{"formula": "GeCrTe3", "case": "isolated sheet", "xc": "GGA-PBE", "E_vac − E_CBM [eV]": 4.59}
{"formula": "zincblende SiGe (110) surface", "case": "5.9 Å film, hydrogen-capped", "xc": "revPBE", "E_vac − E_CBM [eV]": 3.07}
{"formula": "ScYN2", "case": "slab cut parallel to the (11-20) plane, about 8 Å thick, with Al for the outermost Sc", "xc": "GGA-PBEsol", "E_vac − E_CBM [eV]": 1.98}
{"formula": "Sc3In2N5", "sg": "C2/m", "case": "(100) surface, 9.3 Å film", "xc": "GGA-PBEsol", "E_vac − E_CBM [eV]": 3.56}